When ordered Na₀.₅Li₁.₅SO₄ in #143 is calculated with DFT (r2SCAN), the optical dielectric constant is 2.31, the lowest optic-mode frequency ω_opt,min is 88 1/cm, the maximum phonon frequency ω_max at Γ (with NAC) is 1224 1/cm and the Pekar factor 1/ε∞ − 1/ε_0 is 0.287.